First-principles data

Calculations on the etch step (*Si)2(*SiH)SiF + HCl(g) → (*Si)2SiClF + *SiH2 (HCl breaking the Si-Si dimer bond) on silicon (100)-(2×1) with a single hydrogen on each dimer atom (surface area of 1.18 nm² per cell) with transition-state theory on r2SCAN+rVV10 (remark: this method missed its lab check on barriers) yield a log10 of the rate of crossing the barrier in s⁻¹ (from the gas at 1 Torr, per free site, 25 °C) of -15.2, a log10 of the rate of crossing the barrier in s⁻¹ (from the gas at 1 Torr, per free site, 250 °C) of -7.4, a log10 of the rate of crossing the barrier in s⁻¹ (from the gas at 1 Torr, per free site, 600 °C) of -3.1, a log10 of the rate constant of crossing the barrier in s⁻¹ (from the adsorbed state, 25 °C) of -9.3 and a log10 of the rate constant of crossing the barrier in s⁻¹ (from the adsorbed state, 250 °C) of -0.1.
Calculations on the etch step (*O)2ZrF2 + H2O(g) → (*O)ZrF2(OH)···*OH (H2O adding across the Zr-O back bond; once the site has reacted with 1 HF; Zr in place of the reacting Si atom; the site also has a dative bond to *OH) on (101) surface of α-cristobalite SiO2 with a single-silanol density of 4.9 nm⁻² (simulation cell of 1.63 nm²) with transition-state theory on RPBE//r2SCAN+rVV10 (remark: r2SCAN+rVV10 missed its lab check on barriers) yield a log10 of the rate of crossing the barrier in s⁻¹ (from the gas at 1 Torr, per free site, 250 °C) of -0.8, a log10 of the rate of crossing the barrier in s⁻¹ (from the gas at 1 Torr, per free site, 600 °C) of 0.6, a log10 of the rate constant of crossing the barrier in s⁻¹ (from the adsorbed state, 25 °C) of 1.9, a log10 of the rate constant of crossing the barrier in s⁻¹ (from the adsorbed state, 250 °C) of 6.5 and a log10 of the rate constant of crossing the barrier in s⁻¹ (from the adsorbed state, 600 °C) of 8.9.